First-principles data

Calculations on TiNbIn in C2/m with r²SCAN yield a mean atoms-in-molecules (AIM) charge on Ti of 0.86 e, a mean atoms-in-molecules (AIM) charge on Nb of -0.18 e and a mean atoms-in-molecules (AIM) charge on In of -0.68 e.